Crystal  Theory  Remark  std. dev. over samples of the defect's diffusion activation energy, q = +1, 100–400 °C [eV]
hydrogen interstitial defect in a-Sn-Zn-O, Sn/Zn = 1/2  r2SCAN + transition-state theory  a learned potential made the glass; the activation energy is too high, to judge by measurements on In-Ga-Zn oxides  0.05